Simulation summary

According to r2SCAN+rVV10, a W atom (bonded to 6 F, and to N of the surface) of intact adsorbed WF6 on bare, unpassivated (10-10) GaN (θ = 1.01 nm⁻²) (remark: partly dissociated, with a bond stretched by over 18%) has a min. W-F bond distance of 1.84 angstrom, a maximum W–F bond length of 2.17 angstrom, a tungsten–nitrogen bond distance to the surface of 1.93 angstrom and a height above the topmost non-hydrogen atom of the adsorbate-free surface of 2.0 angstrom.